| crystal | symmetry | system | functional | remark | result |
|---|---|---|---|---|---|
| MoRhZr₂ | Fm3̄m, No. 225 | - | PET-MAD-S 1.6 (machine-learned potential) | without LO-TO splitting | top zone-centre optical mode 186 cm⁻¹ |
| MgP₂ | Pna2₁, No. 33 | neutral Mg vacancy (V_{Mg}), 48-atom cell | RS-DDH | - | calculated maximum gap around the Fermi energy 1.524 eV; calculated energy separation between the highest filled and lowest empty states 0.416 eV |
| Mn3Co | Pm-3m | Ir substituting for Co, 1 in 8 | HSE06 | doubtful: it includes the strain energy of another functional's geometry | substitution energy E_sub -0.87 eV |
| As₄Ga₅In₃P₄ | Cm, No. 8 | - | HSE06 | - | mean atomic volume 23.6 Å³ per atom |
| F₄IrO₂Rb₂ | C2/m, No. 12 | (110) facet, 20.7 Å film | SevenNet-0 (machine-learned potential) | - | γ_surf 0.23 J m-2 |
| rock-salt strontium sulfide | - | (001) facet, 17.9 Å film | PET-OMat-S (machine-learned potential) | - | γ_surf 0.38 J m-2 |
| Lu2Si2O7 | C2/m | Cr substituting for Si, 1 in 6 | HSE06 | doubtful: two programs disagree under PBEsol | maximum site-projected spin moment 1.637 Bohr magnetons |
| CN₂O₂Y₂ | P3̄m1, No. 164 | (112̄0) facet, 7.4 Å film | PBEsol | - | ionization potential 4.74 eV |
| La4Rh3 | I-43d | neutral Rh interstitial, 28-atom cell, Rh-rich | r²SCAN+SOC | doubtful: it includes the strain energy of another functional's geometry | defect formation enthalpy ΔH_f 0.11 eV |
| CaSc₂Zn₉ | C2/m, No. 12 | - | LDA | - | D(E) averaged from about 0.4 eV below to about 0.4 eV above E_F 0.598 states/eV per atom |
| Cs4Ca2Cl4I3Br | Amm2 | - | AM05 | - | electron band mass 0.35 m₀ |
| Lu4S3O4 | Amm2 | - | MACE-MPA-0 (machine-learned potential) | - | ΔH_f -2.98 eV per atom |
| BaIrP₂Rh | I4̄m2, No. 119 | neutral Ir vacancy (V_{Ir}), 25-atom cell, from the pure elements | r²SCAN+SOC | - | defect formation enthalpy ΔH_f 1.56 eV |
| Ge₃Ir₄SiTi₄ | Pm, No. 6 | - | r²SCAN+D3(BJ) | - | D(E) averaged from about 0.4 eV below to about 0.4 eV above E_F 0.630 states/eV per atom |
| BaZn | Pm3̄m, No. 221 | (110) facet, 16.9 Å film | r²SCAN | - | D(E) averaged from about 0.2 eV below to about 0.2 eV above E_F 0.883 states/eV per atom |
| Fe₇Ni₂Pt₃ | P2/m, No. 10 | - | r²SCAN | - | D(E) averaged from about 0.4 eV below to about 0.4 eV above E_F 0.633 states/eV per atom; degree of spin polarisation around E_F -58.50 %; maximum site-projected spin moment 3.154 Bohr magnetons |